{"compound": "lithium silver gallium selenide LiAgGa2Se4", "space_group": "I-4, tetragonal", "method": "r²SCAN", "mass density [g cm⁻³]": 4.91, "formation energy ΔEcp relative to the most competing phases [meV atom⁻¹]": -1, "cohesive energy (E_coh) [eV per atom]": 3.33}
{"compound": "CuRbTeS3", "space_group": "Pbca, orthorhombic", "method": "r²SCAN", "r2SCAN electronic dielectric constant": 6.42}
{"compound": "AlGaTeO6", "space_group": "P-421m, tetragonal", "method": "Boltzmann equation in r²SCAN", "fractional contribution of intermode tunnelling to κph at T = 300 K from the phonon Boltzmann equation in r2SCAN [%]": 1.65, "max-to-min anisotropy ratio of the phonon thermal conductivity at 300 K from r²SCAN BTE calculations": 1.13, "smallest principal value of the lattice thermal conductivity tensor at 300 K from the Boltzmann transport equation with r²SCAN [W/(m K)]": 21.91, "r2SCAN Boltzmann-equation mean phonon linewidth relative to frequency at 300 K [%]": 0.86, "lattice thermal conductivity (κxx + κyy + κzz)/3 at 300 K in r2SCAN [W/(m K)]": 22.9}
{"compound": "intermetallic Cu3AuBe4", "space_group": "R3, rhombohedral", "method": "r²SCAN", "net magnetization [μB per atom]": 0.00}
{"compound": "MgAs2Te2Se2", "space_group": "R-3m, rhombohedral", "system": "temperature: 300", "method": "Boltzmann equation in r²SCAN+rVV10", "isotropic average of the lattice thermal conductivity tensor at 300 K (Boltzmann transport, r2SCAN meta-GGA) [W/(m K)]": 1.61, "r2SCAN Boltzmann-equation mean phonon linewidth relative to frequency at 300 K [%]": 6.95, "fractional contribution of intermode tunnelling to κph at T = 300 K from the phonon Boltzmann equation in r2SCAN [%]": 18.12}
{"compound": "Tl2Hg4AlBr4Cl5", "space_group": "P1", "method": "HSEsol", "net magnetization [μB per atom]": 0.00}
{"compound": "(0001)-oriented Pd6Ti3CaSr2Sb6 surface", "space_group": "P-3m1, trigonal", "method": "r²SCAN", "γ_surf [J m-2]": 0.81}
{"compound": "ordered Ba0.5Ca0.5Ga2", "space_group": "P6/mmm, hexagonal", "method": "r²SCAN", "net magnetization [μB per atom]": 0.00}
{"compound": "Hf3Be2C4", "space_group": "R-3m", "method": "r²SCAN", "V/N [Å^3/atom]": 10.7}
{"compound": "strontium neodymium oxide Sr3NdO4", "space_group": "Pm-3m, cubic", "method": "r²SCAN", "V/N [Å^3/atom]": 16.7}
{"compound": "Zn2BiBF4", "space_group": "I-4, tetragonal", "method": "HSE06", "calculated band gap [eV]": 2.01}
{"compound": "TiSi39C40", "space_group": "Pmm2", "method": "HSE06", "mass density [g cm⁻³]": 3.26, "formation energy ΔEcp relative to the most competing phases [meV atom⁻¹]": 31}
{"compound": "KAuH3", "space_group": "P4/mbm", "method": "r²SCAN+rVV10", "net magnetization [μB per atom]": 0.00}
{"compound": "indium gallium oxide InGaO3", "space_group": "P63/mmc, hexagonal", "system": "temperature: 300", "method": "Boltzmann equation in PET-MAD, on a structure that the potential relaxed and DFT didn't", "Tr(κL)/3 at 300 K (BTE, ML interatomic potential) [W/(m K)]": 22.57, "κL along the highest-κL direction (BTE, MLIP, 300 K) [W/(m K)]": 24.62, "lattice thermal conductivity along the least conductive direction at 300 K (BTE, machine-learned potential) [W/(m K)]": 18.47, "ratio of maximum to minimum directional lattice thermal conductivity at 300 K from the Boltzmann transport equation with a machine learning interatomic potential": 1.33, "average isotopically pure lattice thermal conductivity at 300 K (BTE, machine-learning potential) [W/(m K)]": 22.70, "mode-averaged relative phonon linewidth ⟨Γ/ω⟩ (MLFF + BTE, 300 K) [%]": 1.52}
{"compound": "(10-10)-oriented MAX-phase niobium gallium carbide surface", "method": "r²SCAN", "γ_surf [J m-2]": 2.01}
{"compound": "MgCdZnAsP", "space_group": "P3m1", "method": "r²SCAN+rVV10", "bulk modulus B0 [GPa]": 67}